[r2SCAN+U] monoclinic manganese dioxide [C2/m]: theoretical density = 3.22 g/cc, energy relative to competing phases = 51 meV atom⁻¹ [experiment: MnO2 (β, P42/mnm): density 5.03 g/cm³]